r²SCAN run on amorphous phase of In-Ga-Zn-O with 2:1:3 cation stoichiometry, Zn atom (bonded to 4 O; 3.79 Å from the defect) at an O vacancy with one H 2.2 Å away (charge -1; as H on metal; the missing O was bonded to 1 Ga and 2 Zn; the metals nearest to the vacant site are In at 1.6 Å, In at 1.8 Å, Ga at 2.5 Å, Zn at 2.6 Å and Zn at 3.2 Å) (remark: not checked against measurements; a learned potential made the glass; the structure isn't a minimum in HSE06; metals trap two of the electrons, and in HSE06 such forms are almost never as stable as charge +1; includes a lasting rearrangement of the glass; without the cell's charged background, about 0.2 eV higher per unit of positive charge; with the core hole its sign may differ) finished: Zn 1s XPS binding energy shift (initial-state approximation) referenced to the mean of all Zn sites in the defect-free film = 0.15 eV, initial-state Zn 1s core-level binding energy shift relative to the same atom in the defect-free structure = -0.07 eV
HSE06 on r2SCAN geometries run on Si (Fd-3m), interstitial Al in the core of the full 60° dislocation, Burgers vector 1/2⟨110⟩, line along ⟨110⟩, glide plane (111), core structure: glide set, with a 5/7 ring and its core atoms paired along the line, one defect per 15.4 Å of line (remark: not checked against measurements) finished: equilibrium charge state q at the dislocation core for EF = E_VBM + Eg/2 = 1 e, equilibrium charge state q in the bulk for EF = E_VBM + Eg/2 = 1 e, charge transition level ε(+2/+1) in the bulk, relative to the VBM = 0.22 eV
r²SCAN run on tetragonal rutile SnO2, Cr at the Sn position (CrSn), lowest formation energy configuration for each q (remark: the spin is unsure; the supercell may bias an open shell's anisotropy; not checked against measurements) finished: slope of defect formation energy vs. (001) biaxial tensile strain, charge state +1, Fermi level at VBM = 133 meV/%, strain coefficient of the formation energy for uniaxial stress along [100], tension positive, charge state q = +1, EF = VBM = 27 meV/%
ωB97M-V/SMD//B3LYP-D4 run on the aqueous oxidation of the Si-Si bond of SiH(OSiH3)(SiH3)-SiH3 (a cluster model of silicon's native oxide) by H2O2 with HF, 3 further explicit waters, etchant at 1 mol/L, its parts already together, multistep oxidation (remark: this method missed its lab check) finished: Gibbs free energy barrier at 25 °C (largest rise from the reactants or any preceding minimum) = 107.4 kJ mol⁻¹, log10 of the pseudo-first-order Eyring rate constant per bond in s⁻¹ at 25 °C and 1 mol/L preassociated etchant = -6.0
RPBE//rev-vdW-DF2 run on ZrCp2Cl adsorbed on Al-terminated D023-ZrAl3(110) (remark: the same calculation in rev-vdW-DF2 missed its lab check; some starts fell apart, so it may be short-lived) finished: formation energy relative to Zr(s), CH4(g), HCl(g) and H2(g) = 9.48 eV
r2SCAN on HSE06 geometries run on rock-salt MgO, Rh at the Mg position (RhMg), charge 0, spin 1/2, about D4h symmetry finished: total spin-up minus spin-down population of the Mg atoms = 0.01 electrons, total spin-up minus spin-down population of the O atoms = 0.21 electrons, total spin-up minus spin-down population of the Rh atoms = 0.78 electrons
PBEsol on HSE06 geometries run on alpha-Al2O3 (R-3c), pair made of Ge at the Al position and Cl at the O position (GeAl–ClO), charge +1, spin 1/2, about C1 symmetry, nucleus: Al with 5 O at 1.77 to 2.02 Å and 1 Cl at 2.12 Å, 4.07 Å from the atom with the most spin (remark: this charge is never the stable one) finished: ²⁷Al quadrupolar coupling constant = -5.22 MHz, net spin within the atom's Voronoi cell = 0.004 electrons
r²SCAN run on In-Zn-O in the amorphous phase (In:Zn at. ratio 1:1), In atom (bonded to 5 O; 3.01 Å from the defect) at interstitial H (charge -1; as H on metal; nearest metals In at 1.9 Å, Zn at 2.0 Å, In at 2.2 Å, In at 3.0 Å and In at 3.4 Å) (remark: not checked against measurements; a learned potential made the glass; usually not the lowest form at this charge; includes a lasting rearrangement of the glass; without the cell's charged background, about 0.2 eV higher per unit of positive charge; with the core hole its sign may differ) finished: In 1s XPS binding energy shift (initial-state approximation) referenced to the mean of all In sites in the defect-free film = -0.16 eV, initial-state In 1s core-level binding energy shift relative to the same atom in the defect-free structure = -0.10 eV
HSE run on near-interface V_O–H complex for HfO2/SiO2 on Si(001), 0.1 Å deep in a-SiO2 from interface 1 (top (001) surface of Si) (remark: one site in one model; not checked against measurements) finished: Eb (positive if bound) vs. H_i at a depth of 6.5 Å in Si, at EF = Ev(Si) = 0.73 eV, binding energy EB (reference: H interstitial 6.5 Å into the Si, EF = (EC + EV)/2 in Si, positive means bound) = 0.73 eV, BE vs. interstitial H at depth 6.5 Å in Si (EF at Si CB edge, positive = bound) = 0.64 eV
r2SCAN ΔSCF on r2SCAN+rVV10 geometries run on pristine (-111) facet of m-HfO2, C atom (bonded to H, 2 C and Co; one of 5 alike) of intact adsorbed CoCp(CO)2, adsorbed at a surface density of 0.76 × 10¹⁴ per cm² (remark: not checked against measurements) finished: core-level C 1s binding-energy shift (relative to C bonded to H, 2 C and Co in gaseous CoCp(CO)2) = -1.16 eV, initial-state part of the C 1s shift (relative to C bonded to H, 2 C and Co in gaseous CoCp(CO)2) = -0.05 eV, final-state (screening) part of the C 1s shift (relative to C bonded to H, 2 C and Co in gaseous CoCp(CO)2) = -1.11 eV
HSE06-D3(BJ)//r2SCAN+rVV10 run on bare bixbyite-type In2O3(111), ligand transfer O* + NbF5 → O-NbF4* + F*, which hands F to a top In atom (originally bonded to 5 O), 1.78 nm² surface cell (remark: not checked against measurements; a halogen has also taken the site of a surface O) finished: ΔE (separated reactants → product, best site) = -2.14 eV
PBEsol on HSE06 geometries run on a-Al2O3/a-InGaZnO4 stack, O vacancy (charge +2; 4.3 Å into the amorphous Al2O3 from the interface; nearest its centre are Al at 2.0 Å, O at 2.0 Å and Al at 2.1 Å) in a stack (remark: atoms' shifts narrowly missed their lab check; one small model of the interface; includes a wider rearrangement of the stack) finished: initial-state Al 2p binding energy shift due to the defect, for a single atom 2.3 Å from the defect centre = 0.52 eV, initial-state O 1s binding energy shift due to the defect, for a single atom 2.4 Å from the defect centre = 0.76 eV, defect-induced initial-state O 1s binding-energy shift for one atom 2.7 Å from the defect center (lower-valued of 2 site types at that distance) = 0.82 eV, initial-state ΔBE(O 1s) due to the defect (avg. of 2 atoms, higher ΔBE of 2 site types 2.7 Å from defect center) = 0.93 eV, initial-state O 1s binding energy shift due to the defect, for a single atom 2.9 Å from the defect centre = 0.62 eV, defect-induced initial-state O 1s binding-energy shift for one atom 3.2 Å from the defect center (lower-valued of 2 site types at that distance) = 0.10 eV